First-principles data

compound  system  functional  remark  result
bare (110)-oriented Mo  band of the C-C stretch of CH2 bonded to C and two Mo (mixed with the wag of CH2 bonded to C and two Mo; one mode per cell) at the reacting site after the step Et* → CH2=CH2* + H* (earlier: Et is adsorbed alone), 1.1 nm² cell  DFT-PBEsol  not checked against measurements; the product may have lower forms  IR intensity per cell with the field normal to the surface 1.0 km/mol
HfO2 on Si(001)  Hf atom (bonded to 5 O at 2.02 to 2.18 Å; 2.1 Å from the defect's centre; 2.5 Å into the amorphous HfO2 from the interface) at an O vacancy (charge 0; 2.7 Å into the amorphous HfO2 from the interface) in a stack  PBEsol ΔSCF on HSE06 geometries  atoms' shifts narrowly missed their lab check; one small model of the interface; the frozen core made Hf's shifts 21% too large in test molecules  Hf 4f binding energy shift with respect to the same atom without the defect -0.37 eV; initial-state component of the Hf 4f CLS vs. the same atom in the defect-free cell 0.01 eV; contribution of final-state screening to the hafnium 4f XPS shift compared with the same atom without the defect -0.38 eV
beta-Ga2O3  defect pair of calcium incorporated on the gallium sublattice and a hydrogen interstitial defect, charge +1, spin 1/2, on the Ga site with 6 O at a mean 2.00 Å, about C1 symmetry, nucleus: Ga with 4 O at 1.80 to 1.90 Å, 1.9 Å from the atom with the most spin  DFT-HSE06  the isotropic part lacks core polarization  A_iso(⁶⁹Ga) -72.3 MHz; dipolar hyperfine coupling T(⁶⁹Ga) (A∥ = A_iso + 2T) 1.93 MHz
amorphous indium gallium zinc oxide with an atomic ratio of In:Ga:Zn = 5:1:6  O atom (neighbours Zn at 1.92 Å (which has 4 O), Zn at 1.96 Å (4 O), Zn at 2.01 Å (4 O), Ga at 2.10 Å (3 O); 3.09 Å from the defect) at an O vacancy holding one H (charge -1; as H on metal; the missing O was bonded to 2 In and 1 Ga; nearest metals Ga at 1.6 Å, In at 1.7 Å, In at 2.4 Å, Zn at 3.3 Å and Zn at 3.7 Å)  DFT-r2SCAN  such values missed their lab check; a learned potential made the glass; it may ionize in a larger cell; metals trap two of the electrons, and in HSE06 such forms are almost never as stable as charge +1  nuclear quadrupole coupling constant C_Q of ¹⁷O 1.80 MHz; asymmetry parameter η of the electric field gradient tensor 0.62